DFT results

[r2SCAN+rVV10] 6-atom Mg cluster on the bare, p(2×2)-reconstructed Si(100) surface with buckled dimers, energetically preferred flat adsorption geometry: shortest Mg-Mg bond length in the cluster = 2.94 Å, closest contact with a surface Si atom = 2.57 Å, cluster-projected net spin moment, Hirshfeld scheme = 0.0 Bohr magnetons, metal–support adhesion energy of the whole cluster, with the free cluster held in its adsorbed shape (positive if bound) = 11.44 eV